r2SCAN meta-GGA gives migration of the O interstitial in Zr in P63/mmc (rate-limiting transition state for 3D diffusion, O adjacent to 3 Zr) a Bader charge of O of -1.42 e and a Bader volume of O of 11.7 Å³.
PBEsol ΔSCF on r2SCAN+rVV10 geometries predicts that a C atom (bonded to 2 H, C and In; one of 3 alike) of intact adsorbed InEt3 on a-InGaZnO4 functionalized with OH at 6.9 groups/nm² (θ = 0.86 nm⁻²) (remark: not checked against measurements; one small patch, and a learned potential made the glass; the surface is metastable, as it has a lower form) has a core-level C 1s binding-energy shift (relative to C bonded to 2 H, C and In in gaseous InEt3) of -1.24 eV.
HSE06 ΔSCF on r2SCAN+rVV10 geometries gives a C atom (bonded to H, C and S; C-C 1.36 Å, C-S 1.71 Å) of intact adsorbed thiophene on bare alpha-Al2O3 (0001) (θ = 0.73 nm⁻²) (remark: its lab check passed, but had no case like this) a core-level C 1s binding energy (from the vacuum level of the adsorbate-free surface, calibrated to one measured line) of 290.84 eV.
PBE0-D3(BJ)//ωB97X-D3(BJ) gives the dissociation of an isolated RuF2Cl molecule into RuFCl and F⁻ upon capture of a free electron (remark: not checked against measurements) a thermochemical threshold energy at 0 K of 0.14 eV.